Computed values

Q: What does r2SCAN+rVV10 give for RbIBr3 (Pmmn)?
A: The unscreened plasma frequency is 3.18 eV, the r.m.s. Fermi speed is 12.0 ×10⁵ m/s, the ρ<sub>0λ</sub> product is 58.0 ×10⁻¹⁶ Ω m², the plasma frequency along the direction where it is lowest is 0.04 eV, the maximum plasma frequency is 5.51 eV and the product of bulk resistivity and mean free path (ρ<sub>0λ</sub>) along the optimal axis is 19.3 ×10⁻¹⁶ Ω m².

Q: What does HSE give for PtMgSr<sub>2</sub>O<sub>6</sub> (R-3)?
A: The max. abs. magnetic moment per Pt atom (within atomic spheres) is 0.66 μB and the max. abs. magnetic moment per O atom (within atomic spheres) is 0.17 μB.

Task: estimate the r2SCAN+U result for Cr<sub>3</sub>Ni<sub>3</sub>Li<sub>4</sub>Te<sub>2</sub>O<sub>16</sub> (Cm).
Answer: E<sub>f</sub> -1.80 eV per atom

Task: estimate the r²SCAN result for Ga<sub>2</sub>Pd<sub>8</sub>P (P4/mmm).
Answer: interband part of Im ε(ω) at a photon energy of 3 eV 12 and interband part of Im ε(ω) at a photon energy of 5 eV 5.7